First-principles data

## Zr3Si3N8 in P-6
DFT (r2SCAN) results
remark: doubtful
hole conductivity effective mass (directional harmonic mean): 3.248 m0

## cubic CsO4Cl, +1% uniaxial strain along [110], other dimensions held
PBE+D3(BJ) results
remark: doubtful
hole conductivity effective mass (directional harmonic mean): 4.317 m0